{"compound": "tetragonal CaAg4Zn2(101) surface", "space_group": "I4/mmm", "system": "12.5 Å film", "method": "HSE", "remark": "doubtful: it includes the strain energy of another functional's geometry", "surface energy σ [J/m²]": 0.88}
{"compound": "Rb2MgCdF6", "space_group": "Fm-3m", "system": "(110) surface, 9.0 Å film", "method": "r2SCAN+D3(BJ)-ATM", "surface energy σ [J/m²]": 1.03}
{"compound": "BaMgPF", "space_group": "P4/nmm", "system": "(100) surface, 8.6 Å film", "method": "HISS+SOC", "remark": "doubtful: it includes the strain energy of another functional's geometry", "surface energy σ [J/m²]": 0.83}
{"compound": "tetragonal MnCoZn2(100) surface", "space_group": "I4/mmm", "system": "5.5 Å film", "method": "SOGGA", "remark": "doubtful: it includes the strain energy of another functional's geometry", "surface energy σ [J/m²]": 1.97}
{"compound": "Sr3Cu2In4", "space_group": "C2/m", "system": "(110) surface, 17.2 Å film", "method": "r²SCAN", "remark": "doubtful: the cells may differ in a second way, such as a distortion that only some of them made, so their differences needn't come from the stated change", "surface energy σ [J/m²]": 0.68}
{"compound": "Ti2Te3", "space_group": "C2/m", "system": "(100) surface, 12.0 Å film", "method": "PET-OMAD-S (machine-learned potential)", "surface energy σ [J/m²]": 0.21}
{"compound": "monoclinic MgZn3SSe3(010) surface", "space_group": "Cm", "system": "6.0 Å film", "method": "PET-OMAD-S (machine-learned potential)", "surface energy σ [J/m²]": 0.43}
{"compound": "rhombohedral PdZnF6(11-20) surface", "space_group": "R-3", "system": "7.5 Å film", "method": "GGA-PBEsol", "surface energy σ [J/m²]": 0.68}
{"compound": "hexagonal ScPtNiGa(11-20) surface", "space_group": "P-6m2", "system": "6.2 Å film", "method": "GGA-PBEsol", "surface energy σ [J/m²]": 1.70}
{"compound": "rhombohedral SrPd2Al(10-10) surface", "space_group": "R-3m", "system": "10.0 Å film", "method": "optB88-vdW", "remark": "doubtful: it includes the strain energy of another functional's geometry", "surface energy σ [J/m²]": 1.22}
{"compound": "tetragonal Zr2PdGe2(100) surface", "space_group": "P4/mbm", "system": "13.2 Å film", "method": "HSE", "remark": "doubtful: it includes the strain energy of another functional's geometry", "surface energy σ [J/m²]": 1.92}
{"compound": "hexagonal NiIn6Bi2(10-10) surface", "space_group": "P-62m", "system": "20.6 Å film", "method": "DFT-LDA", "remark": "doubtful: it includes the strain energy of another functional's geometry", "surface energy σ [J/m²]": 0.46}